Calculated properties

r2SCAN gives a vacancy on the oxygen sublattice adjacent to carbon replacing oxygen in low quartz (silicon dioxide) (total magnetic moment 1 μB for q = +1 and 2 μB for q = 0) (remark: the spin is unsure; a lower electronic state was found; one vibration describes it poorly; such values missed their lab check) a Huang Rhys factor (charge +1, from the geometry of charge 0) of 56, an effective phonon energy (charge +1, along the +1/0 configuration coordinate) of 33 meV, a Huang Rhys factor (charge 0, from the geometry of charge +1) of 54 and an effective phonon energy (charge 0, along the +1/0 configuration coordinate) of 48 meV.
r2SCAN predicts that Cu on Y's site in cubic Y2O3 in Ia-3 (on the Y site with 6 O neighbours at a mean 2.28 Å, net spin 1 μB at charge +1 and 2 μB at charge 0, in a metastable form at charge 0) (remark: a lower electronic state was found; one vibration describes it poorly; from an extrapolated curve; such values missed their lab check) has a Huang Rhys factor (charge +1, from the geometry of charge 0) of 37.